DFT results

Within PBEsol on HSE06 geometries, the complex formed by a S atom occupying an O lattice site and a W atom occupying a Hf lattice site in monoclinic HfO2 (space group P21/c) (charge 0, spin 1, on the O site with 3 Hf at a mean 2.08 Å, about C1 symmetry, nucleus: Hf with 7 O at 2.04 to 2.23 Å, 3.49 Å from the atom with the most spin) is found to have a Voronoi spin population of the atom of 0.006 electrons.
Within r²SCAN on HSE06 geometries, the complex formed by a Be atom occupying a Si lattice site and a vanadium atom occupying a Si lattice site in 4H-SiC (space group P63mc) (4H polytype, charge 0, spin 1/2, on the hexagonal site of Si and the quasi-cubic site of Si, about C1 symmetry, nucleus: C with 1 Be at 1.82 Å and 3 Si at 1.85 to 1.87 Å, 3.19 Å from the atom with the most spin) is found to have a Voronoi spin population of the atom of 0.077 electrons.